First-principles data

Calculations on the (110) facet of Zr<sub>2</sub>TiNi (P4mm) (film 4.4 angstroms in thickness) with r²SCAN yield an electronic density of states near the Fermi level (within about 0.2 eV) of 1.081 states/eV per atom.
With HISS, we obtain for MgRh<sub>2</sub>Si (Cmcm) an electronic density of states near the Fermi level (within about 0.2 eV) of 0.325 states/eV per atom.